| Compound | Symmetry | Case | Theory | Remark | Surface energy γ [J/m²] |
|---|---|---|---|---|---|
| CdPb2SSe2 (110) surface | I4mm | t_film = 11.9 Å | WC | doubtful: it includes the strain energy of another functional's geometry | 0.26 |
| MgMnPd6 | I4mm | (100) surface, 5.8 Å film | r2SCAN | doubtful: it includes the strain energy of another functional's geometry | 1.63 |
| α-lead dioxide (010) surface | - | t_film = 14.8 Å | GAM | doubtful: it includes the strain energy of another functional's geometry | 0.77 |
| Cd2BeSeTe2 (100) surface | I-4m2 | t_film = 10.6 Å | MS0 | - | 0.29 |